crystal & space group & system & theory & remark & result & experiment \\
\hline
(001) CoFe surface & Imma & 7.9 Å thick film & PBEsol & - & density of states N(E) averaged over approximately E$_{F}$ ± 0.2 eV 0.797 states/eV per atom; spin polarization near the Fermi level -60.74 %; maximum spin magnetic moment on a single atom 2.819 μ_B & - \\
IrSi2 & Fm-3m & - & vdW-DF-C09 & doubtful: it includes the strain energy of another functional's geometry & formation enthalpy -0.5 eV per atom & - \\
ordered Zr$_{0.75}$Ti$_{0.25}$C & Pm-3m & neutral titanium-on-zirconium antisite (Ti$_\text{Zr}$), cell size N$_{atoms}$ = 32 & r2SCAN+rVV10 & - & density of states N(E) averaged over approximately E$_{F}$ ± 0.4 eV 0.142 states/eV per atom & - \\
CdAl2S2O2 & Imma & - & r2SCAN & - & theoretical density 4.362 g/cc; average nearest-neighbor distance ⟨d$_{NN}$⟩ 2.139 angstrom; cell length a 6.441 angstrom; lattice parameter b 6.811 angstrom; c-axis length 9.112 angstrom; O–neighbour distance averaged over the 4 closest atoms 2.094 angstrom & - \\
Li4MgHg2Ge & R3m & Ag substituting for Hg (8-fold site), 1 in 8 & r2SCAN & - & density of states N(E) averaged over approximately E$_{F}$ ± 0.4 eV 0.228 states/eV per atom & - \\
θ-Al$_{2}$Cu & I4/mcm & platinum on the copper site (Pt$_\text{Cu}$), substituted fraction x = 1/8 & PBEsol & - & substitution energy E$_{sub}$ -1.7 eV & - \\
TaSnS$_{4}$ & - & isolated sheet & r2SCAN & - & E$_{vac}$ − E$_{F}$ 5.5 eV & - \\
ordered Sn$_{0.5}$Ge$_{0.5}$STe$_{0.5}$Se$_{0.5}$ & - & isolated sheet & PBE+D3(BJ) & - & density of states N(E) averaged over approximately E$_{F}$ ± 0.4 eV 0.231 states/eV per atom & - \\
ordered W$_{0.5}$Mo$_{0.5}$O$_{3}$ & P4mm & neutral molybdenum self-interstitial (Mo$_\text{i}$), 32-atom supercell at -1.5% (001) epitaxial strain & PBE & doubtful: the moment doesn't fit the electron count, so bands are partly filled on this k-mesh & net magnetic moment of the simulation cell (spin only) 3.561 μ_B; maximum spin magnetic moment on a single atom 2.708 μ_B & - \\
InGaNSb & P3m1 & (11-20) surface, 7.7 Å film & PBEsol & - & electron affinity χ 4.4 eV & - \\
zinc-blende GaP & F-43m & (110) surface, 9.7 Å film & MS2 & - & calculated minimum vertical band gap 1.838 eV & bulk GaP (F-43m): smallest direct gap 2.77 eV (298 K, spectroscopic ellipsometry) \\
A15 V$_{3}$As & Pm-3n & - & r2SCAN & - & formation enthalpy -0.5 eV per atom & - \\
CsInTe$_{3}$ & P2$_{1}$/c & - & PET-OMat-S (machine-learned potential) & without LO-TO splitting & highest-frequency Γ mode without LO–TO splitting 172 cm^-1 & - \\
(100) ordered Sn$_{0.5}$Ge$_{0.5}$ surface & Pmma & 4.3-Å-thick slab passivated with hydrogen & PBEsol & - & calculated energy band gap 1.4 eV & - \\
GaAlPN & I2$_{1}$2$_{1}$2$_{1}$ & - & PET-OMat-S (machine-learned potential) & - & formation enthalpy -0.6 eV per atom & - \\
HfPtS$_{2}$Se$_{2}$ & Pm & neutral hafnium vacancy defect (Vac$_\text{Hf}$), cell size N$_{atoms}$ = 24 & LDA & - & calculated widest DOS gap near the Fermi level E$_{F}$ 0.307 eV; calculated E$_{LUMO}$ − E$_{HOMO}$ 0.000 eV & - \\